Task: estimate the PET-MAD-S 1.6 (machine-learned potential) result for AgBaPdSb2 (P4/nmm, #129).
Answer: bulk modulus 64 GPa

Task: estimate the DFT-r2SCAN result for ordered Sn0.5Ge0.5O2 (Cmmm, #65) (1 + 1 superlattice).
Answer: bulk modulus 230 GPa

Task: estimate the SevenNet-0 (machine-learned potential) result for AlAuZn (P4/mmm, #123) (2 + 2 superlattice).
Answer: bulk modulus 80 GPa

Task: estimate the MACE-MPA-0 (machine-learned potential) result for NiO (P42/mmc, #131).
Answer: bulk modulus 82 GPa
In experiments on NiO (Fm-3m), the bulk modulus is 205 GPa.

Q: What does DFT-r2SCAN give for ordered Mg0.5Zn0.5S (P3m1, #156) (3 + 3 superlattice)?
A: The bulk modulus is 68 GPa.

Q: What does MACE-MPA-0 (machine-learned potential) give for Ag6Cu4ScZr (Pmn21, #31) (2 + 2 superlattice)?
A: The bulk modulus is 105 GPa.

Q: What does SevenNet-l3i5 (machine-learned potential) give for YBiO4 (C2/c)?
A: The bulk modulus is 116 GPa.

Q: What does DFT-PBEsol give for MnFeAl4 (P4/mmm)?
A: The bulk modulus is 153 GPa.